{"compound": "hydroxylated α-cristobalite SiO2(101) (single silanols, 4.9 OH/nm²)", "system": "Si atom (in C4H12NO3Si; bonded to O, N and C, and to O of the surface) of the adsorbed product of the step O-SiMe2(NMe2)* + O3 → O-SiMe(NMe2)(OOOMe)* (earlier: SiMe2(NMe2)2 binds at O-H and loses NMe2 as HNMe2), surface concentration Γ = 0.61 nm⁻²", "method": "HSE06 ΔSCF on r2SCAN+rVV10 geometries", "remark": "not checked against measurements; the product may have lower forms", "core-level Si 2p3/2 binding-energy shift (relative to Si bonded to 2 N and 2 C in gaseous SiMe2(NMe2)2) [eV]": 1.48}
{"compound": "monoclinic HfO2", "system": "Li_i–Ti_Hf pair, total spin moment of 1 μB in the 0 charge state and 2 μB in the -1 charge state", "method": "DFT (r2SCAN)", "remark": "such energies were too low in their lab check", "vertical photoionization energy (electron release from charge -1) [eV]": 1.31}
{"compound": "In vacancy near the interface of Al2O3 on an In-terminated InP(001) surface", "system": "3.5 Å into the InP from interface 1, the upper cation-terminated (001) face of InP against Al2O3, at a site bonded to 4 P, Fermi level at the VBM of InP, against tetragonal In", "method": "DFT (r2SCAN)", "remark": "one site in one model; not checked against measurements", "formation energy (charge -2) [eV]": 5.21, "formation energy (charge -3) [eV]": 6.05}
{"compound": "reaction Rh(EtCp)(cod)* → Rh(EtCp)* + cod* on Rh(211)", "system": "cod: 1,5-cyclooctadiene", "method": "harmonic transition-state theory on rev-vdW-DF2", "remark": "this method missed its lab check on barriers; an adsorbate's ring lies on the surface, and has nearly left its metal; the barrier may be far too high, as the path may not begin at the reactant's lowest pose; DFT didn't follow the whole path", "log10 of the forward rate constant in s⁻¹ (200 °C)": 8.1, "log10 of the forward rate constant in s⁻¹ (300 °C)": 8.8, "log10 of the forward rate constant in s⁻¹ (400 °C)": 9.4, "log10 of the backward rate constant in s⁻¹ (300 °C, per site at unit coverages)": -5.5}
{"compound": "anatase TiO2", "system": "Cr_Ti, charge +1, spin 1/2, about Cs symmetry, nucleus: O with 1 Cr at 1.90 Å and 2 Ti at 1.96 to 1.98 Å, 1.9 Å from the atom with the most spin, mean of 2 alike", "method": "DD-PBE0 on HSE06 geometries", "isotropic ¹⁷O hyperfine coupling a [MHz]": 2.46, "axial ¹⁷O hyperfine coupling b (A∥ = a + 2b) [MHz]": -5.54, "quadrupole coupling eQVzz/h of ¹⁷O [MHz]": -3.36, "net spin on the atom (in its Voronoi cell) [electrons]": 0.018}
{"compound": "CH3OH* → CH2OH* + H* on Ru(0001) with 1.3 2,3-dimethylbutadiene molecules per nm² preadsorbed", "system": "1.59 nm² cell, dmbd: 2,3-dimethylbutadiene", "method": "rev-vdW-DF2", "C-H distance in the transition state (breaking bond) [Å]": 1.48, "magnitude of the transition state's imaginary frequency (rigid slab) [cm-1]": 958, "net Bader charge on the adsorbate in the transition state [e]": -0.17, "zero-point correction to the forward barrier [eV]": -0.17}
{"compound": "clean (100) surface of silicon with p(2×2) ordering of buckled dimers", "system": "N atom (bonded to 2 C and Zr; one of 2 alike) of intact adsorbed Zr(NEtMe)4, surface concentration Γ = 0.42 nm⁻²", "method": "r2SCAN+rVV10", "remark": "partly dissociated, with a bond stretched by over 18%", "shortest bond length N-C [Å]": 1.46, "longest bond length N-C [Å]": 1.47, "bond length N-Zr [Å]": 2.06, "height above the adsorbate-free surface's top heavy atom [Å]": 3.3}
{"compound": "dissociation of adsorbed NH3 into adsorbed NH2 and H on Mo(110) at an EtCp precoverage of 2.3 nm⁻²", "system": "lateral cell area: 1.75 nm²", "method": "RPBE//rev-vdW-DF2", "remark": "not checked against measurements", "reaction energy (each species adsorbed separately) [eV]": -0.63}
{"compound": "free-standing ZrO2 slab (parent phase: polar orthorhombic Pca21, orientation: (111), cation layers: 6)", "system": "1×2 slab, polar direction c, coverage of 2 OH⁻ (positive face) and 2 H⁺ (negative face) per 92 Å² cell, 1 substitutional Si per cell on the Zr sublattice in the negative face's first cation plane", "method": "r2SCAN on r2SCAN+rVV10 geometries", "remark": "not checked against measurements; sensitive to the arrangement of H", "change on doping in the vacuum-level step (polarization's positive face minus polarization's negative face) [eV]": -0.29}
{"compound": "Ga2O3", "space_group": "R-3c", "system": "corundum-type structure, in tension along [2-1-10], other stresses relaxed", "method": "DFT (r2SCAN)", "strain energy (at 1% tensile strain) [meV/atom]": 0.9, "strain energy (at 2.5% tensile strain) [meV/atom]": 5.5, "strain energy (at 5% tensile strain) [meV/atom]": 21.5, "strain energy (at 7.5% tensile strain) [meV/atom]": 46.5, "strain energy (at 10% tensile strain) [meV/atom]": 78.7}
{"compound": "a-In-Zn-O (cation ratio In:Zn = 5:1)", "system": "O atom (neighbours Zn at 1.91 Å (which has 4 O), In at 2.11 Å (6 O), In at 2.15 Å (6 O)), sample from quench run 5, no defects, structurally rearranged to lower energy, line broadening of 1 eV, absolute energy scale set by the measured peak of ZnO", "method": "r2SCAN with half a core hole", "remark": "such values missed their lab check; a learned potential made the glass", "onset of the O K-edge absorption (where the cross-section reaches 0.25 Mb) [eV]": 531.53, "centroid of the O K-edge absorption (over 528 to 548 eV) [eV]": 538.31, "peak energy of the O K-edge absorption (1st of 3 peaks) [eV]": 533.5, "peak energy of the O K-edge absorption (2nd of 3 peaks) [eV]": 537.5, "peak energy of the O K-edge absorption (3rd of 3 peaks) [eV]": 544.7}
{"compound": "clean Ge(001)-(2×1) apart from the reaction site", "system": "reaction H* + H* → H2(g) (recombinative desorption) at facing atoms of two dimer rows (Ge-H and Ge-H), lateral cell area of 2.56 nm²", "method": "rev-vdW-DF2//r2SCAN+rVV10", "remark": "r2SCAN+rVV10 missed its lab check on barriers", "activation barrier [eV]": 1.49, "reverse barrier (from the adsorbed products) [eV]": 1.06}
{"compound": "(0001) surface of β-Si3N4 covered with NH2 (6.0 nm⁻²) and NH (6.0 nm⁻²)", "system": "reaction N-H* + Si2H6 → N-SiH2(SiH3)* + H2 (first ligand exchange), lateral cell size 1.50 nm²", "method": "r2SCAN+rVV10", "remark": "not checked against measurements", "adsorption energy before reaction (negative if bound) [eV]": -0.35, "reaction energy (from the separated reactants to the separated products) [eV]": -0.63, "reaction energy (from the separated reactants to the adsorbed products, before desorption) [eV]": -0.68, "desorption energy of the gaseous product [eV]": 0.05}
{"compound": "a-In-Zn-O (cation ratio In:Zn = 2:1)", "system": "In atom (bonded to 5 O at 2.11 to 2.23 Å), undefected host, quenched structure no. 3", "method": "DFT (r2SCAN)", "remark": "such values missed their lab check, which had only other elements; a learned potential made the glass", "quadrupole coupling C_Q of ¹¹⁵In [MHz]": 263, "field-gradient asymmetry η": 0.60}
{"compound": "Pt at the coincidence interface of Cu(111) with N-terminated WC-type TaN(0001)", "system": "one solute atom per 0.66 nm², matched at 4:3 surface cells, rotated by 30°, TaN strained by -0.6% and -0.6%", "method": "DFT (PBEsol)", "remark": "not checked against measurements; an idealized interface, with no sites tried inside the TaN", "segregation energy from a substitutional site in bulk Cu (negative if bound) (most stable site) [eV]": -0.02}
{"compound": "fluorinated m-HfO2(-111), F areal density 18.3 × 10¹⁴ cm⁻²", "system": "reaction Hf(acnac)3* + F* → Hf vacancy + HfF(acnac)3(g) (acnac = 4-iminopent-2-en-2-olate) at a top Hf atom (originally bonded to 6 F; already out on the surface, 6.3 Å from its lattice site), reconstructed surface, 1.31 nm² cell", "method": "rev-vdW-DF2//r2SCAN+rVV10", "remark": "not checked against measurements; crowded by its periodic images; includes a rearrangement of the surface; the surface has many rebuilt forms, and lower ones may exist; the surface is metastable, as it has a lower form", "desorption energy of the etch product [eV]": 3.14}
{"compound": "single ruthenium adatom on platinum (111) subjected to 3% in-plane biaxial compression", "method": "transition-state theory on RPBE with r2SCAN+rVV10's prefactor", "remark": "not checked against measurements; only a scale, as the barrier is under 3 kT", "rate per path of hopping in the easiest direction (400 °C) [s⁻¹]": 1.8e+11}
{"compound": "reaction Ni(CH2CHCH2)(Cp)* → Ni(CH2CHCH)(Cp)* + H* on Ni/Si-terminated NiSi(111) precovered with 2.6 N(CH3)2 per nm²", "system": "lateral cell area: 1.16 nm²", "method": "harmonic transition-state theory on rev-vdW-DF2", "remark": "this method missed its lab check on clean surfaces' barriers; the layer rearranges into a higher form than its reference, and a lower one may exist; the barrier may be too low, as DFT didn't follow the whole path; may be too fast, as any rise to the separated fragments isn't counted", "log10 of the forward rate constant in s⁻¹ (200 °C)": 1.7, "log10 of the forward rate constant in s⁻¹ (300 °C)": 3.7, "log10 of the forward rate constant in s⁻¹ (400 °C)": 5.1}
{"compound": "amorphous InGaZnO4 surface with 6.9 OH groups per nm²", "system": "band of the Ga-O stretch of OH bonded to Ga (one mode per cell) at the reacting site before the step O-H* + O-SiMe2(NMe2)* → (O)2SiMe2* + HNMe2 (earlier: SiMe2(NMe2)2 binds at O-H and loses NMe2 as HNMe2), A_cell = 1.2 nm²", "method": "r2SCAN+rVV10", "remark": "one small patch, and a learned potential made the glass", "mean length of the stretching bonds [Å]": 1.828, "Cartesian force constant between the bond's two atoms (along the bond) [eV/Å²]": 16.1}
{"compound": "(110) surface of tantalum carrying 3.3 F per nm² on the terrace", "system": "etch step *TaOF + *F → TaOF2(g) (the Ta is an adatom, and takes F from the terrace), A = 1.23 nm² per surface cell", "method": "rev-vdW-DF2//r2SCAN+rVV10", "remark": "not checked against measurements; its electronic state is in doubt; the open-shell product is less sure", "overall barrier (largest rise from any state to a later one, desorption included) [eV]": 4.61}
{"compound": "interstitial oxygen in the subsurface region of stepped Ir(211)", "system": "oxygen overlayer of 5.5 atoms/nm² (4 per cell), most loosely bound atom at its most stable interstitial site 2.15–4.3 Å deep, others left adsorbed", "method": "BEEF-vdW on rescaled rev-vdW-DF2 geometries", "remark": "the same calculation in rev-vdW-DF2 missed its lab check on pure metals", "energy relative to O on the surface [eV]": 3.27}